Computed values

a-SiO2 slab with 4.1 surface OH per nm², 3-hexyne adsorbed, 1.45 nm² supercell, gas pressure 10 Pa; transition-state theory on rev-vdW-DF2//r2SCAN+rVV10 (remark: not checked against measurements; one patch of a glass that a learned potential made; the slab has a lower form); log10(θ) at adsorption-desorption equilibrium for the intact molecule, 250 °C, reactions ignored: -5.2
pristine W(110), MoOCl4 adsorbed on a full inhibitor layer of (dimethylamino)trimethylsilane (bound by SiMe3(NMe2) → SiC5H14N* + ½ H2; 2.0 per nm²), less one molecule per cell,, 1.48 nm² supercell, gas pressure 10 Pa; transition-state theory on r2SCAN+rVV10 (remark: not checked against measurements; with estimated vibrations); log10(θ) at adsorption-desorption equilibrium for the intact molecule, 400 °C, reactions ignored: 0.0